Calculated properties

Mg$_{2}$Rh$_{4}$GaSn (P4/mmm, #123) was studied in PBEsol + spin-orbit coupling, where its temperature coefficient of resistivity at 300 K equals 0.37 % per K, its electrical resistivity at 77 K equals 0.63 μΩ·cm, its lowest 8 nm nanowire resistivity among the three axes at 300 K equals 33 μΩ·cm, its current-weighted MFP at 300 K equals 56 nm, its Drude relaxation time at 300 K equals 60 fs and its electronic thermal conductivity κ$_{e}$ at 300 K estimated using the Wiedemann-Franz law equals 170 W/m-K.